Formula, Symmetry, Theory, Result
LaYCu2Hf4N8, Amm2, r²SCAN, hole conductivity effective mass (directional harmonic mean) 0.606 mₑ; GH 123.8 GPa; aggregate Young's modulus Y (VRH) 310.0 GPa; energy relative to the composition-weighted average of LaCuHf₂N₄ and YCuHf₂N₄ in their Cmcm forms 3.704 meV per atom; Poisson's ratio (Hill) 0.252; vL (polycrystal) 6.130 km/s
GaAlSb2, Pmn21, LAK, hole conductivity effective mass (directional harmonic mean) 0.173 mₑ